formula & space group & system & experiment & functional & remark & surface energy [J/m²] \\
\hline
orthorhombic lanthanum gallate(100) & - & thickness t = 11.0 Å & - & DFT (PBE) & doubtful: it includes the strain energy of another functional's geometry & 0.95 \\
iridium(110) & - & thickness t = 16.3 Å & - & optB88-vdW & doubtful: it includes the strain energy of another functional's geometry & 3.15 \\
CuTlSe2 & I-42d & (110) surface, 6.2 Å film & - & DFT (PBEsol) & - & 0.36 \\
Li2NbBiO6(11-20) & R-3 & thickness t = 10.5 Å & - & DFT-LDA & doubtful: it includes the strain energy of another functional's geometry & 1.28 \\
TaCu(11-20) & R-3m & thickness t = 9.8 Å & - & DFT-LDA & doubtful: it includes the strain energy of another functional's geometry & 2.14 \\
K2PtF6 & P-3m1 & (10-10) surface, 15.3 Å film & - & PET-MAD-S 1.6 (machine-learned potential) & - & 0.28 \\
NbWMo(100) & Fmm2 & thickness t = 6.4 Å & - & DFT-LDA & doubtful: it includes the strain energy of another functional's geometry & 3.98 \\
rock-salt lead(II) selenide(110) & Fm-3m & thickness t = 4.4 Å & - & PET-OMAD-S (machine-learned potential) & - & 0.27 \\
β-silicon nitride(0001) & - & thickness t = 5.8 Å & Si3N4 (phase not stated): mean surface energy 1.8 J/m² (clean powder) & DFT-LDA & doubtful: it includes the strain energy of another functional's geometry & 3.00 \\
BaZn2Sn2(100) & P4/nmm & thickness t = 7.1 Å & - & DFT (PBEsol) & - & 0.70 \\
D023 zirconium trialuminide(100) & I4/mmm & thickness t = 10.0 Å & - & DFT (r2SCAN) & doubtful: it includes the strain energy of another functional's geometry & 1.81 \\
molybdenum(110) & - & thickness t = 13.4 Å & Mo (Im-3m): mean surface energy 1.96 J/m² (solid at melting point) & r2SCAN+rVV10 & doubtful: it includes the strain energy of another functional's geometry & 3.38 \\
rock-salt nickel hydride(001) & - & thickness t = 11.0 Å & - & DFT (PBE) & doubtful: it includes the strain energy of another functional's geometry & 1.35 \\
fcc cobalt(110) & - & thickness t = 7.3 Å & Co (Fm-3m): mean surface energy 2.282 J/m² (high temperature, near melting point) & SevenNet-0 (machine-learned potential) & - & 2.33 \\
HfNbC2(11-20) & P-6m2 & thickness t = 6.4 Å & - & DFT (PBEsol) & - & 3.66 \\
orthorhombic TiNiSi(001) & - & thickness t = 7.0 Å & - & PET-OMat-S (machine-learned potential) & - & 2.39 \\
B2 CoFe & Pm-3m & (110) surface, 16.1 Å film & - & DFT (PBE) & - & 2.29 \\
TiGaSb & Fdd2 & (100) surface, 3.9 Å film & - & PET-OMat-S (machine-learned potential) & - & 0.97 \\
IrPtSi2(010) & P21/m & thickness t = 3.6 Å & - & PET-MAD-S 1.6 (machine-learned potential) & - & 1.47 \\
CuPt-ordered In0.5Al0.5P(11-20) & R3m & thickness t = 6.0 Å & - & DFT (PBE) & doubtful: it includes the strain energy of another functional's geometry & 0.73 \\
WVO4(100) & Cmmm & thickness t = 9.9 Å & - & DFT (r2SCAN) & not the ground state; doubtful: it includes the strain energy of another functional's geometry & 1.42 \\
WTiC2 & R-3m & (10-10) surface, 4.4 Å film & - & DFT (PBE) & - & 3.38 \\
beta-cristobalite silicon dioxide(110) & I-42d & thickness t = 8.8 Å & SiO2 (phase not stated): mean surface energy 0.307 J/m² (silica) & PET-OMat-S (machine-learned potential) & - & 1.89 \\
ordered W0.2Mo0.8(110) & I4/m & thickness t = 14.8 Å & - & EAM (force field) & - & 2.47 \\
AgAl(11-20) & R-3m & thickness t = 7.3 Å & - & PET-OMAD-S (machine-learned potential) & - & 1.15 \\
Sc2AlN3 & Immm & (001) surface, 9.2 Å film & - & SevenNet-l3i5 (machine-learned potential) & - & 2.07 \\
titanium monosilicide(010) & Cmmm & thickness t = 12.6 Å & - & DFT (r2SCAN) & - & 1.20 \\
In2GaSb3(010) & Imm2 & thickness t = 13.5 Å & - & PET-MAD-S 1.6 (machine-learned potential) & - & 0.48 \\
beta-SbO2 & C2/c & (001) surface, 6.5 Å film & - & MACE-MPA-0 (machine-learned potential) & - & 1.22 \\
TiTaSi4 & F222 & (110) surface, 4.1 Å film & - & r2SCAN+rVV10 & doubtful: it includes the strain energy of another functional's geometry & 2.49 \\
α-PbO2-type stannic oxide(100) & - & thickness t = 7.1 Å & - & DFT (PBEsol) & - & 1.69 \\
In2AlSb3(100) & I-4m2 & thickness t = 9.1 Å & - & PBE+D3 & doubtful: it includes the strain energy of another functional's geometry & 0.55 \\